DFT results

Formula & System & Method & Remark & Thermochemical threshold energy at 0 K [eV] \\
\hline
gas-phase ion-pair formation e⁻ + RhCp(C2H4)(CO) → RhCp(C2H4)⁻ + CO⁺ + e⁻ & - & B2GP-PLYP-D3(BJ)//ωB97X-D3(BJ) & not checked against measurements & 15.42 \\
gas-phase dissociative electron attachment e⁻ + SiF(NMe2)3 → Si(NMe2)3⁻ + F & - & PBE0-D3(BJ)//ωB97X-D3(BJ) & not checked against measurements & 5.85 \\
the gas-phase ion-pair formation e⁻ + SiH3(iPr) → SiH2(iPr)⁺ + H⁻ + e⁻ & - & ωB97M-V//ωB97X-D3(BJ) & not checked against measurements & 10.01 \\
dissociation of an isolated XeF$_{3}$ molecule into XeF$_{2}$ and F⁻ upon capture of a free electron & - & CCSD(T)//ωB97X-D3(BJ) & not checked against measurements & -3.32 \\
dissociative ionization of gas-phase MnO$_{3}$ by electron impact to give MnO$_{2}$⁺ + O + 2e⁻ & - & r2SCAN-D4//ωB97X-D3(BJ) & not checked against measurements; the double hybrid and the other functionals disagree; a ground state's spin is unsure & 14.58 \\
dissociative ionization of gas-phase GaHFCl by electron impact to give GaFCl⁺ + H + 2e⁻ & - & r2SCAN-D4//ωB97X-D3(BJ) & not checked against measurements & 11.99 \\
electron-induced heterolytic cleavage of gas-phase Ir(O$_{2}$CH) into the Ir cation and the O$_{2}$CH anion & - & r2SCAN-D4//ωB97X-D3(BJ) & not checked against measurements; a ground state's spin is unsure & 8.70 \\
dissociative electron attachment to gas-phase SiFBrI yielding SiFI⁻ + Br & - & r2SCAN-D4//ωB97X-D3(BJ) & not checked against measurements & 1.16 \\
gas-phase ion-pair formation e⁻ + Ti(iPr)Cl3 → TiCl3⁻ + iPr⁺ + e⁻ & - & ωB97M-V//ωB97X-D3(BJ) & not checked against measurements; far from the other functionals & 6.94 \\
gas-phase ion-pair formation e⁻ + EtCOMe → CH3CO⁺ + C2H5⁻ + e⁻ & parent molecule: 2-butanone & r2SCAN-D4//ωB97X-D3(BJ) & not checked against measurements & 10.73 \\
gas-phase dissociative electron attachment e⁻ + Si(NH2)(NMe2)2 → Si(NMe2)2 + NH2⁻ & - & B2GP-PLYP-D3(BJ)//ωB97X-D3(BJ) & not checked against measurements & 1.85 \\
gas-phase dissociative ionization e⁻ + Ga(CH2Ph)Cl2 → GaCl2⁺ + CH2Ph + 2 e⁻ & - & ωB97M-V//ωB97X-D3(BJ) & not checked against measurements & 10.78 \\
the gas-phase dissociative ionization e⁻ + Sn(NEtMe)2 → Sn(NEtMe) + NEtMe⁺ (rearranged) + 2 e⁻ & - & PBE0-D3(BJ)//ωB97X-D3(BJ) & not checked against measurements & 7.69 \\
gas-phase dissociative ionization e⁻ + Ru(chd)(CO)3 → Ru(CO)3⁺ + chd + 2 e⁻ & chd: 1,3-cyclohexadiene & ωB97M-V//ωB97X-D3(BJ) & not checked against measurements & 9.94 \\
gas-phase dissociative electron attachment e⁻ + AlCl2(SMe) → AlCl(SMe) + Cl⁻ & - & ωB97M-V//ωB97X-D3(BJ) & not checked against measurements & 1.49 \\
gas-phase ion-pair formation e⁻ + GaH(OtBu) → Ga(OtBu)⁺ + H⁻ + e⁻ & - & r2SCAN-D4//ωB97X-D3(BJ) & not checked against measurements & 9.05 \\
gas-phase dissociative electron attachment e⁻ + HfCl(NMe2)2 → HfCl(NMe2) + NMe2⁻ & - & r2SCAN-D4//ωB97X-D3(BJ) & not checked against measurements; the spin-orbit correction may lower a closed shell slightly too much & 3.55 \\
gas-phase dissociative electron attachment e⁻ + AlH2(vinyl) → AlH(vinyl)⁻ + H & - & r2SCAN-D4//ωB97X-D3(BJ) & not checked against measurements & 2.53 \\
gas-phase PF$_{3}$⁺ formation via e⁻ + RhCl(PF$_{3}$) → RhCl + PF$_{3}$⁺ + 2e⁻ & - & CCSD(T)//ωB97X-D3(BJ) & not checked against measurements; a ground state's spin is unsure & 13.24 \\
the gas-phase ion-pair formation e⁻ + Si(SiCl3)Cl → Si(SiCl3)⁺ (rearranged) + Cl⁻ + e⁻ & - & r2SCAN-D4//ωB97X-D3(BJ) & not checked against measurements & 8.03 \\
the gas-phase dissociative electron attachment e⁻ + MoHCl → MoH⁻ + Cl & - & ωB97M-V//ωB97X-D3(BJ) & not checked against measurements; a ground state's spin is unsure & 3.43 \\
dissociative electron attachment to gas-phase RuF$_{2}$ yielding RuF⁻ + F & - & r2SCAN-D4//ωB97X-D3(BJ) & not checked against measurements & 3.99 \\
gas-phase dissociative ionization e⁻ + SiMe2Br → SiMe2 + Br⁺ + 2 e⁻ & - & CCSD(T)//ωB97X-D3(BJ) & not checked against measurements & 14.70 \\
gas-phase dissociative ionization e⁻ + Co(MeCp)(CO) → Co(MeCp)⁺ + CO + 2 e⁻ & - & B2GP-PLYP-D3(BJ)//ωB97X-D3(BJ) & not checked against measurements; spin-contaminated & 9.02 \\
gas-phase dissociative electron attachment e⁻ + Ru(cod)(CO)3 → Ru(CO)3⁻ + cod & cod: 1,5-cyclooctadiene & B2GP-PLYP-D3(BJ)//ωB97X-D3(BJ) & not checked against measurements & 0.75 \\
gas-phase dissociative electron attachment e⁻ + GaMe(OMe)2 → Ga(OMe)2⁻ + CH3 & - & B2GP-PLYP-D3(BJ)//ωB97X-D3(BJ) & not checked against measurements & 1.06 \\
gas-phase dissociative ionization e⁻ + Sn(OMe)3 → Sn(OMe)2 + OCH3⁺ (rearranged) + 2 e⁻ & - & r2SCAN-D4//ωB97X-D3(BJ) & not checked against measurements & 8.67 \\
gas-phase dissociative ionization e⁻ + BMe2(OEt) → BMe(OEt)⁺ + CH3 + 2 e⁻ & - & ωB97M-V//ωB97X-D3(BJ) & not checked against measurements & 9.86 \\
dissociative electron attachment to gas-phase SiF(OH)$_{3}$ yielding Si(OH)$_{3}$⁻ + F & - & PBE0-D3(BJ)//ωB97X-D3(BJ) & not checked against measurements & 5.57 \\
the gas-phase dissociative electron attachment e⁻ + Ru(allyl)I(CO)2 → Ru(allyl)I(CO)⁻ + CO & - & ωB97M-V//ωB97X-D3(BJ) & not checked against measurements & -0.75 \\
gas-phase dissociative ionization e⁻ + c-C4HF7 → C4HF6 (SMILES F[C]1C(F)C(F)(F)C1(F)F) + F⁺ + 2 e⁻ & parent molecule: heptafluorocyclobutane & r2SCAN-D4//ωB97X-D3(BJ) & - & 22.27 \\
gas-phase dissociative ionization e⁻ + GeHEt2 → GeEt2 + H⁺ + 2 e⁻ & - & B2GP-PLYP-D3(BJ)//ωB97X-D3(BJ) & not checked against measurements & 15.86 \\